Computed values

Task: estimate the r²SCAN result for silicon diffusing by the vacancy mechanism in Al₃Ru₂ (space group I4/mmm, #139) (occupying the Al lattice site, associated with a missing Al atom) (remark: not checked against measurements).
Answer: solute–vacancy binding enthalpy at 0 K (positive when the pair is bound) 0.16 eV

Q: What does RPBE on r2SCAN geometries give for copper diffusing by the vacancy mechanism in RuSi (ruthenium monosilicide) (space group Pm3̄m, #221) (occupying the Ru lattice site, associated with a missing Ru atom) (remark: not checked against measurements)?
A: The solute–vacancy binding enthalpy at 0 K (positive when the pair is bound) is 0.07 eV.

Task: estimate the PBEsol on r2SCAN geometries result for niobium diffusing by the vacancy mechanism in HfB₂ (hafnium diboride) (space group P6/mmm, #191) (occupying the Hf lattice site, associated with a missing Hf atom) (remark: not checked against measurements; may not be converged with the cell's size).
Answer: solute–vacancy binding enthalpy at 0 K (positive when the pair is bound) 0.32 eV

Task: estimate the optB86b-vdW on r2SCAN geometries result for potassium diffusing by the vacancy mechanism in HfN (hafnium mononitride) (space group Fm3̄m, #225) (occupying the Hf lattice site, associated with a missing Hf atom) (remark: not checked against measurements).
Answer: solute–vacancy binding enthalpy at 0 K (positive when the pair is bound) 0.03 eV

Task: estimate the PBEsol on r2SCAN geometries result for rhodium diffusing by the vacancy mechanism in AlTi₂C (space group P6₃/mmc, #194) (occupying the Al lattice site, associated with a missing Al atom) (remark: not checked against measurements).
Answer: solute–vacancy binding enthalpy at 0 K (positive when the pair is bound) 0.28 eV

Task: estimate the r²SCAN result for beryllium diffusing by the vacancy mechanism in MoSi₂ (molybdenum disilicide) (space group I4/mmm, #139) (occupying the Si lattice site, associated with a missing Si atom) (remark: not checked against measurements; may not be converged with the cell's size).
Answer: solute–vacancy binding enthalpy at 0 K (positive when the pair is bound) -0.57 eV

Q: What does PBEsol on r2SCAN geometries give for indium diffusing by the vacancy mechanism in AlTa₂C (space group P6₃/mmc, #194) (occupying the Al lattice site, associated with a missing Al atom) (remark: not checked against measurements)?
A: The solute–vacancy binding enthalpy at 0 K (positive when the pair is bound) is 0.12 eV.

Q: What does RPBE on r2SCAN geometries give for antimony diffusing by the vacancy mechanism in PtAl₂ (platinum dialuminide) (space group Fm3̄m, #225) (occupying the Al lattice site, associated with a missing Al atom) (remark: not checked against measurements)?
A: The solute–vacancy binding enthalpy at 0 K (positive when the pair is bound) is 0.34 eV.

Q: What does RPBE on r2SCAN geometries give for Cd migration by the vacancy mechanism in AuAl2 (space group Fm-3m) (on Al's site, paired with a vacancy of Al) (remark: not checked against measurements)?
A: The solute–vacancy binding enthalpy at 0 K (positive when the pair is bound) is 0.08 eV.

Q: What does r²SCAN give for tantalum diffusing by the vacancy mechanism in RhSi (rhodium silicide) (space group Pnma, #62) (substitutional on the Rh site, paired with a Rh vacancy, b < a < c setting) (remark: not checked against measurements; may not be converged with the cell's size)?
A: The solute–vacancy binding enthalpy at 0 K (positive when the pair is bound) is 0.31 eV.

Q: What does optB86b-vdW on r2SCAN geometries give for scandium diffusing by the vacancy mechanism in CuAl₂ (copper dialuminide) (space group I4/mcm, #140) (occupying the Al lattice site, associated with a missing Al atom) (remark: not checked against measurements)?
A: The solute–vacancy binding enthalpy at 0 K (positive when the pair is bound) is 1.09 eV.

Q: What does r²SCAN give for rhodium diffusing by the vacancy mechanism in Ni₂Si (dinickel silicide) (space group Pnma, #62) (substitutional on the Ni site, paired with a Ni vacancy, b < a < c setting) (remark: not checked against measurements)?
A: The solute–vacancy binding enthalpy at 0 K (positive when the pair is bound) is 0.14 eV.

Q: What does optB86b-vdW on r2SCAN geometries give for Hf migration by the vacancy mechanism in Ti3SiC2 (space group P63/mmc) (on Si's site, paired with a vacancy of Si) (remark: not checked against measurements)?
A: The solute–vacancy binding enthalpy at 0 K (positive when the pair is bound) is -0.07 eV.

Q: What does optB86b-vdW on r2SCAN geometries give for tin diffusing by the vacancy mechanism in V₂AlC (vanadium aluminum carbide) (space group P6₃/mmc, #194) (occupying the Al lattice site, associated with a missing Al atom) (remark: not checked against measurements)?
A: The solute–vacancy binding enthalpy at 0 K (positive when the pair is bound) is 0.33 eV.

Task: estimate the PBEsol on r2SCAN geometries result for La migration by the vacancy mechanism in Ni2Al3 (space group P-3m1) (on Ni's site, paired with a vacancy of Ni) (remark: not checked against measurements; the host rearranges differently round the pair and the lone vacancy; in the lowest pair an atom of Al has filled the Ni vacancy and left its own site empty).
Answer: solute–vacancy binding enthalpy at 0 K (positive when the pair is bound) 1.06 eV

Q: What does optB86b-vdW on r2SCAN geometries give for Re migration by the vacancy mechanism in Al3Sc (space group Pm-3m) (on Al's site, paired with a vacancy of Al) (remark: not checked against measurements)?
A: The solute–vacancy binding enthalpy at 0 K (positive when the pair is bound) is 0.11 eV.